Calculated properties

When a neutral S vacancy (site 6 of 6) in Mg3Cd5S6Se2 [Cm] (32-atom cell, from the pure elements) is calculated with rev-vdW-DF2 (remark: doubtful: it includes the strain energy of another functional's geometry), the defect formation enthalpy ΔH$_f$ is 3.30 eV. When $\mathrm{Pt_{Ge}}^{0}$ in Pt$_7$Ge [Fm-3m] (32-atom host supercell, Ge-rich regime) is calculated with DFT-PBEsol, the defect formation enthalpy ΔH$_f$ is 1.93 eV. When $\mathrm{Hf_{Sc}}^{0}$ in In$_5$Hf$_4$Sc [P4/mmm] (40-atom host supercell, chemical potentials taken from the elemental phases) is calculated with r2SCAN+SOC (remark: doubtful: it includes the strain energy of another functional's geometry), the defect formation enthalpy ΔH$_f$ is 0.71 eV. We ran AM05 on $\mathrm{Ag_{Na}}^{0}$ in Ag$_3$NaS$_2$ [Fd-3m] (24-atom host supercell, chemical potentials taken from the elemental phases) (remark: doubtful: it includes the strain energy of another functional's geometry) and found that its defect formation enthalpy ΔH$_f$ is 2.19 eV. When $\mathrm{H_{i}}^{0}$ in Sn$_4$S$_5$ [I4/m] (36-atom host supercell, S-rich regime) is calculated with DFT-PBEsol, the defect formation enthalpy ΔH$_f$ is -0.11 eV. When $\mathrm{Ni_{Zn}}^{0}$ in Al$_4$ZnNi$_2$Hf [I4/mmm] (32-atom host supercell, chemical potentials taken from the elemental phases) is calculated with DFT-r2SCAN, the defect formation enthalpy ΔH$_f$ is 0.36 eV. When $\mathrm{V_{Pd}}^{0}$ (site 1 of 5) in Pd$_{14}$TiZr [P4/mmm] (32-atom host supercell, chemical potentials taken from the elemental phases) is calculated with r2SCAN-L (remark: doubtful: it includes the strain energy of another functional's geometry), the defect formation enthalpy ΔH$_f$ is 1.20 eV. We ran r2SCAN+rVV10 on $\mathrm{Ni_{Ga}}^{0}$ (12-fold site) in Ga$_6$Ni$_4$Y [P-6m2] (33-atom host supercell, chemical potentials taken from the elemental phases) and found that its defect formation enthalpy ΔH$_f$ is 0.64 eV. We ran BLYP on $\mathrm{V_{Cu}}^{0}$ in AuCuBa$_2$O$_4$ [P4/mmm] (32-atom host supercell, chemical potentials taken from the elemental phases) (remark: doubtful: it includes the strain energy of another functional's geometry) and found that its defect formation enthalpy ΔH$_f$ is 2.22 eV. When $\mathrm{B_{i}}^{0}$ in Sn$_4$CuPd [Fmmm] (24-atom host supercell, chemical potentials taken from the elemental phases) is calculated with DFT-HSE06 (remark: doubtful: it includes the strain energy of another functional's geometry), the defect formation enthalpy ΔH$_f$ is 2.56 eV. When $\mathrm{Ti_{i}}^{0}$ in Pt$_4$TiS$_4$Se$_6$ [P3m1] (45-atom host supercell, chemical potentials taken from the elemental phases) is calculated with HSE06+D3(BJ) (remark: doubtful: it includes the strain energy of another functional's geometry), the defect formation enthalpy ΔH$_f$ is -1.41 eV. We ran DFT-r2SCAN on a neutral Si interstitial in HfCoSi [Pnma] (24-atom cell, from the pure elements) and found that its defect formation enthalpy ΔH$_f$ is 2.95 eV.